According to PBE+D3(BJ), BiSe3 [P4/mmm] (on the lattice of AuSe3) (remark: doubtful) has an average Fermi velocity of 11.47 10⁵ m/s.